{"compound": "a shorted capacitor of polar (Pca21) Hf0.5Zr0.5O2 (001) between N-ended TiN(111) electrodes", "system": "8 cation planes thick, ordered alloy, rock-salt TiN strained to fit the film, abrupt single-domain model, polarization counted from cubic fluorite, with 1/2 H added for each outermost cation at its top interface, polarized away from the top interface", "method": "RPBE on r2SCAN+rVV10 geometries", "remark": "not checked against measurements; an electrode reconstructed; an electrode reconstructed in the reference capacitor; includes any change in the interface's reconstruction", "interface hydrogenation energy with respect to the stoichiometric interface and H₂ at 0 K, with no corrections applied [eV per H added]": -0.97}